DFT results

[r²SCAN with HSE06 band edges] InGaAs2(110) with a Sn overlayer (remark: this method failed a lab check: a barrier's change between two contacts on one III–V crystal; this method failed a lab check: a barrier's change between two nitrides or other such compounds on Si or Ge): electron Schottky barrier = -0.11 eV, hole Schottky barrier = 0.62 eV
[r²SCAN with hybrid band edges] amorphous Ti0.8Y0.2O1.9 on GaN (remark: a learned potential made the glass; this method failed a lab check: barrier for electrons): electron injection barrier = 0.758 eV
[r²SCAN with HSE06 band edges] InAlP2(001) with a RhO2 overlayer (remark: this method failed its lab check): electron Schottky barrier = 1.59 eV, hole Schottky barrier = 0.64 eV
[r²SCAN+rVV10 with HSE06 band edges] P42/mnm IrO2(110) on Pbca ZnSb(001) (remark: this method failed a lab check: a barrier's change between two metals on one substrate): electron Schottky barrier = 0.70 eV, hole Schottky barrier = -0.12 eV